Simulation summary

We ran HSE on the (11-20) facet of BaO6PdSb in P312 (t_film = 5.3 Å) and found that its density of electronic states g(E) within roughly 0.2 eV on either side of the Fermi level is 0.236 states/eV per atom.
We ran HSE on the (100) surface of TaVSi in P4/nmm (12.3 Å film) and found that its density of electronic states g(E) within roughly 0.2 eV on either side of the Fermi level is 0.492 states/eV per atom.
We ran GGA-PBEsol on the (001) facet of In3Te in Pnma (t_film = 16.1 Å) (remark: doubtful) and found that its density of electronic states g(E) within roughly 0.2 eV on either side of the Fermi level is 0.362 states/eV per atom.
When a 2D sheet of TiF (titanium monofluoride) in R-3m (4-layer-thick film) is calculated with LDA, the density of electronic states g(E) within roughly 0.2 eV on either side of the Fermi level is 0.340 states/eV per atom.
We ran BEEF-vdW on the (001) facet of Nb5Ru6Ta in Immm (t_film = 12.6 Å) and found that its density of electronic states g(E) within roughly 0.2 eV on either side of the Fermi level is 0.914 states/eV per atom.
When the (001) facet of Ge2IrMo2Ni in P-4m2 (t_film = 18.9 Å) is calculated with HSE, the density of electronic states g(E) within roughly 0.2 eV on either side of the Fermi level is 0.367 states/eV per atom, the spin polarization near the Fermi level is 13.65 % and the highest spin magnetic moment among all atomic sites is 1.197 μB.
We ran GGA-PBEsol on the (100) facet of CuGa3Ti3 in C2/m (t_film = 9.8 Å) and found that its density of electronic states g(E) within roughly 0.2 eV on either side of the Fermi level is 0.980 states/eV per atom.
When the (110) facet of fcc zirconium (t_film = 7.9 Å) is calculated with r²SCAN, the density of electronic states g(E) within roughly 0.2 eV on either side of the Fermi level is 1.394 states/eV per atom.